SG4 gives monoclinic MoZr<sub>5</sub> in C2/m, monoclinic ((001) plane strained biaxially by +2.4%, remaining dimensions unchanged) a density of states N(E) averaged over approximately E<sub>F</sub> ± 0.2 eV of 1.416 states/eV per atom.
DFT-r2SCAN gives rhombohedral NiO (nickel monoxide) in R-3m, rhombohedral (-3% [1-100] uniaxial strain, lateral dimensions fixed) a highest Γ-point phonon frequency of the simulation cell of 540.5 1/cm, a largest local spin magnetic moment μ<sub>spin</sub> of 1.579 μB, a strain-induced change in total energy of 9.288 meV/atom and an applied uniaxial stress (σ > 0 for tension) of -11.32 GPa. In experiments on unstrained NiO (rhombohedral, R-3m), the ordered moment is 2 μB (for Ni, neutron diffraction).